Computed values

| Compound | Space group | System | Functional | Remark | Result |
|---|---|---|---|---|---|
| monoclinic Si2CN4 | Pc | Si-site Fe, sublattice concentration 1/8 | PBEsol+SOC | - | net spin moment of the cell 3.997 μB; largest spin moment on one atom 3.313 μB; largest orbital moment on one atom, in size 0.005 μB |
| RbBr2Cl | P-1 | Se substituting for Br (4-fold site), 1 in 12 | DFT-r2SCAN | - | net spin moment of the cell 1 μB; largest spin moment on one atom 0.318 μB |
| rhombohedral ordered Ga0.375Al0.625As0.5Sb0.5 | R3m | Sb-site Si (site 4 of 4), sublattice concentration 1/12 | HISS | doubtful | net spin moment of the cell 0.000 μB; largest spin moment on one atom 0.049 μB |
| monoclinic ScY5N6 | C2/m | N-site Si (site 2 of 2), sublattice concentration 1/24 | DFT-r2SCAN | - | net spin moment of the cell 1 μB; largest spin moment on one atom 0.338 μB |
| tetragonal FeSr2O3Cl | P4/nmm | O-site N (next to 1 Fe), 8.33% N doping | DFT-HSE06 | - | net spin moment of the cell 19 μB; largest spin moment on one atom 4.160 μB |
| trigonal WMn2Ba3O9 | P-3m1 | Mn-site Mg, sublattice concentration 1/4 | DFT-r2SCAN | - | net spin moment of the cell 11 μB; largest spin moment on one atom 3.794 μB |
| tetragonal Zn2SiO4 | I-42d | Zn-site Cr, sublattice concentration 1/12 | WC | - | net spin moment of the cell 4 μB; largest spin moment on one atom 3.653 μB |
| chalcopyrite SnZnAs2 | - | Sn-site Fe, sublattice concentration 1/10 | DFT-r2SCAN | - | net spin moment of the cell 4 μB; largest spin moment on one atom 3.445 μB |
| tetragonal PdKCsH2 | I4mm | neutral H-site vacancy (5-fold site), 25-site supercell | DFT-PBEsol | - | net spin moment of the cell 1 μB; largest spin moment on one atom 0.116 μB |
| cubic AlIrRuZr | F-43m | neutral antisite Zr on the Ru sublattice, 32-site supercell | v2-sregTM | doubtful: the moment doesn't fit the electron count, so bands are partly filled on this k-mesh | net spin moment of the cell 2.222 μB; largest spin moment on one atom 0.833 μB |
| ordered inverse spinel TiMg2O4 | - | Ti-site Ga, sublattice concentration 1/4 | mBJ | - | net spin moment of the cell 1 μB; largest spin moment on one atom 0.451 μB |
| chalcopyrite ZnSiAs2 | - | Si-site Co, sublattice concentration 1/10 | DFT (LDA) | - | net spin moment of the cell 0.998 μB; largest spin moment on one atom 0.731 μB |
| rhombohedral VZrHfS6 | R3 | neutral Hf self-interstitial, 36-site supercell | r²SCAN+D3(BJ) | - | net spin moment of the cell 8 μB; largest spin moment on one atom 1.754 μB |
| orthorhombic Al2Ru | Fddd | Al-site Te, sublattice concentration 1/32 | DFT-PBEsol | doubtful: the moment doesn't fit the electron count, so bands are partly filled on this k-mesh | net spin moment of the cell 0.651 μB; largest spin moment on one atom 0.089 μB |
| tetragonal ordered Rb0.5Na0.5MgBi | P4mm | neutral Mg-site vacancy, 24-site supercell | DFT-HSE06 | doubtful: a missing or small moment may come from starting with too little spin, or none | net spin moment of the cell 0.000 μB; largest spin moment on one atom 0.000 μB |
| tetragonal Pb3O4 | P4_2/mbc | O-site B (site 1 of 2), sublattice concentration 1/16 | DFT-r2SCAN | - | net spin moment of the cell 1 μB |
| rhombohedral Bi2MnGeS6 | R3 | Bi-site Cd (site 1 of 2), sublattice concentration 1/6 | AM05 | not the ground state; doubtful: the moment doesn't fit the electron count, so bands are partly filled on this k-mesh | net spin moment of the cell 10.23 μB; largest spin moment on one atom 3.802 μB |
| orthorhombic H2MnOCl2 | Pnma | O-site P, 25% P doping | AM05+U | doubtful: the moment doesn't fit the electron count, so bands are partly filled on this k-mesh | net spin moment of the cell 20.2 μB; largest spin moment on one atom 4.626 μB |
| tetragonal Ga2Te5 | I4/m | Ga-site Cr, sublattice concentration 1/8 | BLYP | - | net spin moment of the cell 3 μB; largest spin moment on one atom 3.410 μB |
| Sc3InAl2N6 | Pm | Pb substituting for Sc (site 2 of 3), 1 in 12 | DFT (LDA) | doubtful: the moment doesn't fit the electron count, so bands are partly filled on this k-mesh | net spin moment of the cell 0.895 μB; largest spin moment on one atom 0.305 μB |
| monoclinic Ag2SeO3 | P2_1/c | Se-site Ga, sublattice concentration 1/8 | r²SCAN+rVV10 | - | net spin moment of the cell 1 μB; largest spin moment on one atom 0.325 μB |
| cubic AgBC4N4 | P-43m | Ag-site Sc, sublattice concentration 1/4 | mBEEF | - | net spin moment of the cell 1.999 μB; largest spin moment on one atom 0.839 μB |
| cubic TlNaCs2F6 | Fm-3m | neutral Na-site vacancy, 40-site supercell | DFT-PBEsol | - | net spin moment of the cell 1 μB; largest spin moment on one atom 0.092 μB |
| GaP | - | Ga-site Se, 12.5% Se doping | LAK | doubtful | net spin moment of the cell 0.312 μB; largest spin moment on one atom 0.080 μB |
| Gd2Ti2O7 | Fd-3m | Ce substituting for Gd, 1 in 8 | DFT-PBEsol | doubtful | net spin moment of the cell 34 μB; largest spin moment on one atom 6.737 μB |
| orthorhombic ordered Cs0.5Rb0.5S | Imm2 | neutral Cs-site vacancy, 32-site supercell | DFT (LDA) | doubtful: the moment doesn't fit the electron count, so bands are partly filled on this k-mesh | net spin moment of the cell 0.542 μB; largest spin moment on one atom 0.053 μB |
| Cu2ZnSnSe2Te2 | Fmm2 | Co substituting for Cu, 1 in 8 | HSE03 | - | net spin moment of the cell 2.093 μB; largest spin moment on one atom 1.975 μB |
| Zr3GeO8 | I-42m | C substituting for O (4-fold site), 1 in 16 | TASK | - | net spin moment of the cell 2.001 μB; largest spin moment on one atom 0.836 μB |
| fergusonite TaYO4 | C2/c | Ta-site Ge, sublattice concentration 1/4 | DFT-r2SCAN | - | net spin moment of the cell 1 μB; largest spin moment on one atom 0.182 μB |
| Na2ZrTeO6 | R-3 | In substituting for Zr, 1 in 4 | DFT-r2SCAN | - | net spin moment of the cell 0.996 μB; largest spin moment on one atom 0.072 μB |
| chalcopyrite GaCuS2 | I-42d | Ga-site Fe, sublattice concentration 1/8 | AM05 | doubtful: the moment doesn't fit the electron count, so bands are partly filled on this k-mesh | net spin moment of the cell 4.84 μB; largest spin moment on one atom 3.387 μB |
| cubic Sn6SiO8 | F-43m | Sn-site Mn, 8.33% Mn doping | r²SCAN+rVV10 | - | net spin moment of the cell 5 μB; largest spin moment on one atom 3.935 μB |